binary-encounter-Bethe (BEB) theory on Hartree-Fock orbitals with an ωB97M-V threshold gives gaseous PbOCl2 (name: dichlorooxolead) (remark: this method missed its lab check; too low, as an outer core shell is left out) a total electron-impact ionization cross section at the peak of 10.8 Å². r²SCAN on HSE06 geometries predicts that arsenic on the silicon site neighboring chlorine on the carbon site in 4H-carborundum (4H polytype, charge -1, spin 1/2, on the hexagonal site of C and the hexagonal site of Si, about C1 symmetry, nucleus: As with 3 C at 1.91 Å and 3 Si at 2.52 to 2.53 Å, part of the defect, 4.18 Å from the atom with the most spin) (remark: the isotropic part lacks core polarization; in a test radical the isotropic part was over 25% off the all-electron value) has an isotropic part of the ⁷⁵As hyperfine interaction of -1.00 MHz and an axial hyperfine interaction parameter b for ⁷⁵As (where A∥ = a + 2b) of -0.03 MHz. ωB97M-V/SMD//B3LYP-D4 predicts that aqueous-phase Si–Si bond scission by water (aided by NH3) in the Si(SiH3)2F-SiH3 cluster model of Si (3 further explicit waters, etchant at 1 mol/L, associative path) (remark: this method missed its lab check; in ωB97M-V/SMD it lies below a neighboring minimum, so is no barrier from that side) has a free energy of the H-transfer transition state TS3 relative to the isolated reactants at 25 °C of 42.7 kJ/mol. HSE06 ΔSCF on r²SCAN geometries gives a Ga atom (with a share of the trapped electrons; neighbours O at 1.90, 1.93 and 2.05 Å; nearest metal Ga at 2.49 Å; 1.74 Å from the defect) at an O vacancy (charge 0; the missing O was bonded to 3 Ga; nearest metals Ga at 1.5 Å, Ga at 1.7 Å, Ga at 2.4 Å, Ga at 3.1 Å and Ga at 3.4 Å) in Ga-Zn-O in the amorphous phase (Ga:Zn at. ratio 5:1) (remark: not checked against measurements; a learned potential made the glass) a Ga 2p core-level shift (CLS) from the mean Ga binding energy in the pristine film of -0.28 eV.